DFT results

At the PBEsol on r²SCAN geometries level, dissolved Ta in IrO2 (space group P42/mnm) (Δμ_i ≤ 0 and vacancy E_f ≥ 0 as the only bounds on the rich limits, no limits from other compounds) (remark: the same calculation in r2SCAN missed its lab check; this route is in doubt) shows an equilibrium E_a for Ir-vacancy-assisted diffusion from the ground-state site, Ir-rich of 7.34 eV and an equilibrium activation energy Q for diffusion via Ir vacancies in the O-rich limit, measured from its lowest-energy site of 4.68 eV.